Within DFT-r2SCAN, a Zn atom (bonded to 3 O at 1.83 to 2.01 Å) in InGaZnO4 (amorphous, low density, 4.75 g/cm³) (defect-free, quenched sample 2) (remark: such values missed their lab check; a learned potential made the glass) is found to have a zinc-67 quadrupolar coupling C_Q of 51.0 MHz and an electric field gradient asymmetry parameter of 0.59.